| Compound | Symmetry | System | Theory | Remark | Result |
|---|---|---|---|---|---|
| gaseous TaCl2(OEt)⁻ | - | doublet, anion of: dichloro(ethoxo)tantalum | r2SCAN-D4//ωB97X-D3(BJ) | - | electronic energy difference E(quartet) − E(doublet) 0.12 eV |
| C-type Y₂O₃ | - | Ni incorporated on the Y sublattice, lowest-energy configuration for each charge state | r2SCAN | not checked against measurements | relaxation volume at charge -1, Fermi level at the top of the valence band -7.5 Å³; relaxation volume for q = -1, E_F at the CBM -11.8 Å³ |
| TiSi2 | Fddd | randomly placed B atoms on Si sites, 11.9 per 100 lattice sites, or 18% of the Si sites, atoms at rest, averaged over directions | LDA + Kubo-Greenwood on PBEsol geometries | not checked against measurements | residual resistivity ρ_0 79.3 micro-ohm cm; ratio of residual resistivity ρ_0 to defect content 6.7 μΩ cm per % of sites |
| adsorbed SiHCl₃ on Mo(110) | - | - | rev-vdW-DF2 | some starts fell apart, so it may be short-lived | ΔZPVE on adsorption 0 eV; Bader charge on the adsorbate (net) -0.16 e; Δφ on adsorption at 1.12 nm² per adsorbate -1.02 eV; maximum harmonic vibrational wavenumber of the adsorbate 2205 cm^-1 |